First-principles data

Within DFT-LDA, In3NP2 (space group P3m1) is found to have a theoretical gap between filled and empty levels of 0.000 eV.
Within mTASK, a 2D sheet of WSSe (space group Pnnm, No. 58) (N = 3 layers) is found to have an electron affinity of 3.38 eV.
the NdY3S6 (001) surface (space group P21/m, No. 11) (10.6 Å slab) was studied in r²SCAN (remark: doubtful: it includes the strain energy of another functional's geometry), where its surface energy equals 0.97 J/m².
The neutral Li interstitial (Li_i) in ordered GeS0.375Te0.625 (space group Cm, No. 8) (32-atom supercell, referenced to the pure elements) was studied in GGA-PBEsol, where its defect formation energy equals -0.39 eV.